| formula | system | method | remark | bond length d(C-N) [Å] | d_C-C [Å] | vertical offset Δz from the highest non-H atom of the pre-adsorption surface [Å] |
|---|---|---|---|---|---|---|
| α-cristobalite SiO2(101) slab with single (Q3) silanols at a coverage of 4.9 nm⁻² | C atom (in C4H12NOSi; bonded to N and 3 C) of the adsorbed product of the step O-SiH2(NHtBu)* + OH → O-SiH(NHtBu)(OH)* + H (earlier: SiH2(NHtBu)2 binds at O-H and loses NHtBu as tBuNH2), adsorbed at an areal density of 0.61/nm² | r²SCAN+rVV10 | the product may have lower forms | 1.49 | 1.53 | 2.4 |